Simulation summary

## boron antimonide (BSb), sheet, isotropic in-plane strain of +3.6%
PBE+D3(BJ) results
ionization energy: 4.66 eV

## Sc2Se2Te, sheet, +3.6% biaxial strain in its plane
PBE+SOC results
ionization energy: 5.62 eV

## WO2, sheet
PBEsol results
ionization energy: 6.39 eV

## CdHgI$_4$, sheet
LDA results
ionization energy: 6.22 eV

## GaTe, sheet, -0.75% uniaxial strain along a shortest lattice vector
PBEsol results
ionization energy: 5.37 eV

## Bi2As2SeTe5, sheet
PBEsol results
remark: doubtful
ionization energy: 4.93 eV

## GeSnS$_2$Se$_2$, sheet
r2SCAN results
ionization energy: 6.24 eV

## GeBiSbS4, sheet
rev-vdW-DF2 results
remark: doubtful
ionization energy: 6.26 eV

## molybdenum(IV) telluride (MoTe$_2$), sheet
r2SCAN results
ionization energy: 5.07 eV

## hafnium(IV) sulfide (HfS$_2$), sheet, uniaxial ε = +2% along the shortest lattice translation
LDA results
ionization energy: 6.62 eV

## W$_2$S$_3$Se, sheet, fixed Re$_2$S$_3$Se cell
HSE06 results
remark: doubtful
ionization energy: 6.03 eV

## chromic bromide (CrBr$_3$), sheet, isotropic in-plane strain of +1.5%
PBE results
ionization energy: 6.35 eV